| crystal | space group | theory | result |
|---|---|---|---|
| CsLi5Bi2 | P3m1 | PBEsol+D3(BJ) | lowest optical phonon at the zone centre (negative if imaginary) 23.99 cm⁻¹ |
| hexagonal AlInO₃ | P6₃/mmc, No. 194 | B1WC | theoretical smallest direct gap 3.092 eV |